Formula & Symmetry & Case & Functional & Remark & Result \\
\hline
tetragonal HfAuSi$_{2}$ & P4/nmm, tetragonal & - & rev-vdW-DF2 & doubtful: it includes the strain energy of another functional's geometry & formation enthalpy -0.35 eV per atom \\
tetragonal TaAlCo$_{4}$Mo$_{2}$ & P-4m2, tetragonal & - & PBEsol+DMFT & - & largest paramagnetic-state d-shell local moment at long times 0.310 Bohr magnetons; highest instantaneous on-site magnetic moment of the d electrons 1.738 Bohr magnetons; m*/m$_{band}$ 1.381 \\
NiAs-type NbS & P63/mmc & - & MVS & - & density of electronic states g(E) within roughly 0.2 eV on either side of the Fermi level 0.666 states/eV per atom; mean Fermi velocity ⟨v$_{F}$⟩ 5.305 10⁵ m/s \\
trigonal Ba$_{3}$MgFe$_{2}$O$_{9}$ & P-3m1, trigonal & - & PET-OMat-S (machine-learned potential) & without LO-TO splitting & highest optical phonon frequency at Γ 509 cm⁻¹ \\
orthorhombic La$_{2}$Pd & Pnma, orthorhombic & - & r²SCAN & - & formation enthalpy -0.58 eV per atom \\
monoclinic Sb$_{2}$InSe$_{4}$Cl & C2/m, monoclinic & - & DFT-LDA & - & calculated bandgap energy 0.92 eV \\
tetragonal Li$_{4}$UO$_{5}$ & I4/m, tetragonal & (001)-plane biaxial strain: +0.75% & N12 & - & static dielectric constant κ 16.8 \\
FePd3Ni4 & I4/mmm & - & r²SCAN & - & density of electronic states g(E) within roughly 0.2 eV on either side of the Fermi level 0.732 states/eV per atom; degree of spin polarisation around E$_{F}$ -62.14 %; arithmetic mean of the Voigt and Reuss shear moduli 84.41 GPa; aggregate Young's modulus Y (VRH) 221.5 GPa; c$_{11}$ 273.7 GPa; c$_{12}$ 155.4 GPa \\
rhombohedral Au$_{2}$SnSb$_{2}$ & R-3m, rhombohedral & (0001)-plane biaxial strain: -3% & MACE-MPA-0 (machine-learned potential) & - & strain energy per atom 4.797 meV per atom; mean biaxial stress (tension positive) -0.946 GPa \\
rhombohedral SrPtBr$_{6}$ & R-3, rhombohedral & - & TPSS & - & calculated E$_{g}$ (direct) 1.586 eV \\
tetragonal ordered BaZn$_{3.5}$Cd$_{0.5}$ & P-4m2, tetragonal & - & r²SCAN & - & unit-cell parameter a 4.534 angstrom; c 11.07 angstrom; crystal density 6.164 g cm⁻³; avg. NN distance r$_{NN}$ 2.824 angstrom \\
orthorhombic ZrNiSi$_{3}$ & Cmmm, orthorhombic & - & GGA-PBEsol & - & density of electronic states g(E) within roughly 0.2 eV on either side of the Fermi level 0.211 states/eV per atom; arithmetic mean of the Voigt and Reuss shear moduli 98.38 GPa; aggregate Young's modulus Y (VRH) 244.6 GPa; polycrystalline Poisson's ratio ν (Hill average) 0.243; longitudinal sound speed in the polycrystalline material 7.416 km s⁻¹; transverse elastic wave velocity in the polycrystal 4.321 km s⁻¹ \\
trigonal Pb$_{7}$Bi$_{2}$ & P-31m, trigonal & - & GGA-PBEsol & - & density of electronic states g(E) within roughly 0.2 eV on either side of the Fermi level 0.606 states/eV per atom \\
orthorhombic Ba$_{2}$CoAuN$_{2}$ & Pmmm, orthorhombic & - & HSE & - & formation enthalpy -0.40 eV per atom \\
tetragonal Fe$_{6}$GaTl & P4/mmm, tetragonal & (001)-plane biaxial strain: -1.5% & r²SCAN & - & atomic volume 13.1 Å3/atom \\
chalcopyrite MgSiN2 & I-42d & +2.4% biaxial strain in the (001) plane & PET-OMAD-S (machine-learned potential) & - & atomic volume 10.7 Å3/atom \\
tetragonal ordered In$_{0.8}$Ga$_{0.2}$N & I-4, tetragonal & - & GGA-PBEsol & doubtful: two programs disagree under PBEsol & formation enthalpy -0.09 eV per atom \\
rhombohedral ordered In$_{0.4}$Al$_{0.6}$As$_{0.2}$Sb$_{0.8}$ & R3m, rhombohedral & - & HSE & - & effective mass of electrons 0.07 mₑ \\
tetragonal CrAu$_{2}$Ni & I-4m2, tetragonal & - & r²SCAN & - & atomic volume 15.0 Å3/atom \\
Zr3Ta5N8 & Amm2 & - & r²SCAN & - & Debye characteristic temperature from elastic data 587.7 K \\
monoclinic C$_{12}$H$_{30}$I$_{4}$N$_{2}$ & C2/m, monoclinic & - & r²SCAN & doubtful & effective mass of electrons 2.64 mₑ \\
tetragonal Mg$_{2}$SnSe$_{4}$ & I-42m, tetragonal & - & SG4 & - & formation enthalpy -0.76 eV per atom \\
monoclinic ordered ZrSe$_{0.5}$Te$_{0.25}$S$_{1.25}$ & Cm, monoclinic & - & HSE & - & calculated bandgap energy 0.93 eV \\
BaVO3 & Pm-3m & - & LDA+U & - & net magnetization 0.20 μ_B/atom \\
Ti2VSi3 & Amm2 & +1% biaxial strain in the (010) plane & GGA-PBEsol & - & density of electronic states g(E) within roughly 0.2 eV on either side of the Fermi level 0.643 states/eV per atom; strain energy per atom 1.788 meV per atom; mean biaxial stress (tension positive) 2.135 GPa \\
cubic strontium aluminum niobate & Fm-3m, cubic & (001)-plane biaxial strain: +3% & GGA-PBEsol & - & atomic volume 12.2 Å3/atom \\
triclinic ordered Al$_{0.5}$Ga$_{0.5}$PTe$_{2}$Se$_{2}$ & P1, triclinic & ε_[100] = -0.5%, uniaxial & GLLB-SC & doubtful & orientationally averaged effective hole mass (harmonic average) 0.526 mₑ \\
orthorhombic Ru$_{2}$Ni$_{3}$Al$_{3}$Si$_{2}$ & Amm2, orthorhombic & (001)-plane biaxial strain: +2% & HISS & - & atomic volume 12.1 Å3/atom \\
monoclinic Hf$_{2}$NiSi$_{2}$ & C2/m, monoclinic & (001)-plane biaxial strain: +1.2% & PET-OMat-S (machine-learned potential) & - & atomic volume 15.9 Å3/atom \\
monoclinic Cu$_{2}$CdPbS$_{3}$Te & Cm, monoclinic & - & MVS & - & calculated bandgap energy 0.00 eV \\
tetragonal Sn$_{2}$TeO$_{5}$ & P-42$_{1}$c, tetragonal & - & LAK & - & effective mass of electrons 2.03 mₑ \\
Hf3NbCN3 & Amm2 & -1.5% biaxial strain in the (001) plane, other dimensions held & HSE & - & calculated bandgap energy 0.00 eV \\